r2SCAN on HSE06 geometries run on β-gallium oxide, point defect Li_Ga, charge +1, spin 3/2, on the Ga site with 4 O at a mean 1.84 Å, about Cs symmetry, nucleus: Ga with 6 O at 1.93 to 2.06 Å, 4.39 Å from the atom with the most spin, mean of 2 alike (remark: the ground state is unsure; the isotropic part lacks core polarization; in a test radical the isotropic part was over 25% off the all-electron value) finished: isotropic ⁶⁹Ga hyperfine coupling a = -20.0 MHz, axial ⁶⁹Ga hyperfine coupling b (A∥ = a + 2b) = -0.23 MHz
DD-PBE0 on HSE06 geometries run on zinc-blende gallium arsenide (space group F4̄3m, #216), Se_As-V_Ga complex, charge -1, spin 1/2, about Cs symmetry, nucleus: Ga with 4 As at 2.46 to 2.50 Å, 2.47 Å from the atom with the most spin, mean of 2 alike (remark: probably depends on the cell's size; the isotropic part lacks core polarization) finished: isotropic ⁶⁹Ga hyperfine coupling a = 26.9 MHz, axial ⁶⁹Ga hyperfine coupling b (A∥ = a + 2b) = 9.38 MHz
HSE run on wurtzite gallium nitride (space group P6₃mc, #186), Fe_Ga-Sn_Ga complex, charge +1, spin 5/2, about Cs symmetry, nucleus: Ga with 4 N at 1.94 to 1.95 Å, 3.17 Å from the atom with the most spin, mean of 2 alike (remark: the isotropic part lacks core polarization) finished: isotropic ⁶⁹Ga hyperfine coupling a = 5.65 MHz, axial ⁶⁹Ga hyperfine coupling b (A∥ = a + 2b) = 0.97 MHz
r2SCAN on HSE06 geometries run on IGZO (space group P2/m, #10), W_In-V_In complex, Ga and Zn ordered in rows, charge -1, spin 1/2, on the In site with 6 O at a mean 2.19 Å and the In site with 6 O at a mean 2.19 Å, about C1 symmetry, nucleus: Ga with 5 O at 1.87 to 2.17 Å, 3.57 Å from the atom with the most spin (remark: sensitive to the k-mesh; the isotropic part lacks core polarization; in a test radical the isotropic part was over 25% off the all-electron value) finished: isotropic ⁶⁹Ga hyperfine coupling a = 72.0 MHz, axial ⁶⁹Ga hyperfine coupling b (A∥ = a + 2b) = 2.64 MHz
PBEsol on HSE06 geometries run on zinc-blende GaP (space group F-43m), Ga on P's site, charge 0, spin 1, about C3v symmetry, nucleus: Ga with 4 P at 2.35 to 2.36 Å, 6.05 Å from the atom with the most spin, mean of 3 alike (remark: the ground state is unsure; the isotropic part lacks core polarization) finished: isotropic ⁶⁹Ga hyperfine coupling a = 12.2 MHz, axial ⁶⁹Ga hyperfine coupling b (A∥ = a + 2b) = 1.82 MHz